Simulation summary

polar o-HfO₂ (010) (bulk Pmn2_1, free-standing slab, 6 cation layers), 3.4 x 5.1 x 3.8 Å reference cell for hkl, uncovered surfaces
functional: r2SCAN+rVV10
remark: not checked against measurements
tensile (+) or compressive (−) surface stress along the cell's 5.09 Å axis: 2.32 N/m
surface stress ⊥ 5.09 Å cell edge (+ tensile, − compressive): 2.86 N/m
surface shear stress magnitude along the 5.09 Å cell vector: 2.50 N/m